Relaxed structures from a DFT study of GaAlAs2 (P-4m2) with Si on 12.5% of the Ga sites (1.4×10²¹ cm⁻³); ordered alloy, periodic array of neutral dopants, at the undoped r2SCAN lattice

They can include metastable forms, forms that only their symmetry keeps from distorting, and reference structures, such as a clean host or a free molecule. Many lattices were held, and may come from another functional.

A doped cell (Al8Ga7SiAs16), relaxed in r2SCAN on the undoped crystal's lattice:
{"group": "I-42m", "cell": {"a": 11.354, "c": 11.338}, "sites": [["Al", "16j", 0.0021, 0.2496, 0.7504], ["As", "8i", 0.1226, 0.1226, 0.1229], ["As", "8i", 0.1256, 0.1256, 0.625], ["As", "16j", 0.1243, 0.3741, 0.3734], ["Ga", "2b", 0, 0, 0.5], ["Ga", "4c", 0, 0.5, 0], ["Ga", "8i", 0.25, 0.25, 0.4978], ["Si", "2a", 0, 0, 0]]}
